Simulation summary

r2SCAN+rVV10 predicts that the (312) surface of Al3SbAs2 (Imm2) has a surface energy of 0.9 J/m².

r2SCAN+rVV10 predicts that a trigonal BAsO₃(0001) slab (P3̄, no. 147) has a surface energy of 0.1 J/m².

DFT-r2SCAN gives a triclinic barium tin oxide Ba₉Sn₁₁O₃₀(100) slab (P1, no. 1) a surface energy of 1.2 J/m².

DFT-r2SCAN predicts that a tetragonal cadmium zinc fluoride CdZn₂F₆(211) slab (P4₂/mnm, no. 136) (remark: perhaps lowered by a distortion) has a surface energy of 0.6 J/m².